| Formula | System | Theory | Remark | Result |
|---|---|---|---|---|
| diffusion of the interstitial N along the (211) twin boundary in C11b WSi2 | - | RPBE | not checked against measurements | migration barrier (along [1-20]) 1.13 eV; migration barrier (along [21-5]) 1.13 eV; migration barrier in the easiest direction minus the bulk's 0.32 eV; migration barrier in the easiest direction minus the bulk's, plus the segregation energy -1.50 eV |
| reaction Al(N(CH3)2)3I* → Al(N(CH3)2)3* + I* on Al/Cu-terminated θ-CuAl2(101) | - | RPBE//rev-vdW-DF2 | - | activation barrier from the adsorbed reactant 0.39 eV |
| bare In0.5Ga0.5As(110) | etch step *GaBr2 + Br2(g) → *GaBr2-Br + Br (on 1 As), where Br is shared with In (Br2 splitting its Br-Br bond; once the site has reacted with 2 Br2), 1.46 nm² cell | rev-vdW-DF2//r2SCAN+rVV10 | not checked against measurements; the alloy is an ordered stand-in; the reference surface relaxed to a lower form | adsorption energy before reaction (negative if bound) -0.37 eV; reaction energy (from the separated reactants to the product) -2.11 eV |
| near-interface Ge dangling bond with two Si and one Ge back-bonds at SiO2 on strain-relaxed Si0.75Ge0.25(001) | 1.4 Å into the Si0.75Ge0.25 from interface 1, total charge 0, reaction: Ge• + H2 → Ge-H + H | r2SCAN+rVV10 | one path at one site in one model; the same calculation in HSE06 missed its lab check | reaction energy from separated reactants to separated products 1.56 eV |
| isolated Ta adatom on Pt(111) under 3% biaxial tensile strain | - | PBEsol | - | energy change on exchange with a surface atom -1.666 eV |
| amorphous GaZnO_x (Ga/Zn = 5/1) | Ga atom (neighbours O at 1.92, 1.96, 1.99 and 2.06 Å; H at 1.60 Å; nearest metal Ga at 2.87 Å; 1.6 Å from the defect) at interstitial H (charge -1; as H on metal; nearest metals Ga at 1.6 Å, Zn at 2.0 Å, Ga at 3.1 Å, Zn at 3.1 Å and Zn at 3.2 Å) | HSE06 ΔSCF on r2SCAN geometries | not checked against measurements; a learned potential made the glass; usually not the lowest form at this charge; includes a lasting rearrangement of the glass; without the cell's charged background, about 0.2 eV higher per unit of positive charge | core-level Ga 2p binding-energy shift (relative to its element's mean in the defect-free film) -0.33 eV |
| Hf0.5Zr0.5O2 (monoclinic, P21/c) | epitaxially strained to the (011) plane of the polar phase at -3% biaxial strain, in its own lowest-energy orientation, single Hf16Zr16O64 SQS | HSE06 on r2SCAN+rVV10 geometries | not checked against measurements | calculated band gap 5.63 eV |
| a-InGaZnO4 (6.9 OH/nm²) | surface O atom (bonded to Ga and In; 2.8 Å below the adsorbate-free surface's top heavy atom) beside the adsorbed product of the step O-H* + O-AlMe(OiPr)* → (O)2Al(OiPr)* + CH4 (earlier: AlMe2(OiPr) monomer binds at O-H and loses Me as CH4), θ = 0.86 nm⁻² | HSE06 ΔSCF on r2SCAN+rVV10 geometries | its lab check passed, but had no case like this; one small patch, and a learned potential made the glass; the surface is metastable, as it has a lower form; the product may have lower forms | core-level O 1s binding energy (from the vacuum level of the adsorbate-free surface, calibrated to one measured line) 534.22 eV; core-level O 1s binding-energy shift (relative to the substrate's own line) -0.31 eV |